First-principles data

Calculations on a CoAsS(0 1 0) slab [Pmn2₁] (9.1 Å film) with r²SCAN yield a work function φ of 4.65 eV.
Calculations on Al(Fe) in L12 FePd₃ (1 in 8) with r²SCAN yield a unit cell dimension a of 3.861 Å, an average bond length at the dopant site (12 nearest neighbors) of 2.736 Å and a lattice volume change on a per-atom basis of 0.062 %.
With r²SCAN+D3(BJ), we obtain for V(Sb)× (site 1 of 2) in In₂AsSb [P1] (32-atom cell) a net spin magnetization integrated over the cell of 0.951 Bohr magnetons and a maximum local spin moment of 0.156 Bohr magnetons.
With r²SCAN, we obtain for the Au-Ag-Sn-Bi compound Au₂Ag₂SnBi [I4mm] a density of electronic states g(E) within roughly 0.4 eV on either side of the Fermi level of 0.322 states/eV per atom.